Rb2HgGePo4 (I-42m, #121) was studied in r²SCAN+rVV10, where its shear modulus equals 7.8 GPa and its elastic modulus equals 20.6 GPa.
Within DFT (r2SCAN), LiRhF6 (R-3, #148) is found to have a shear modulus of 18 GPa and an elastic modulus of 43 GPa.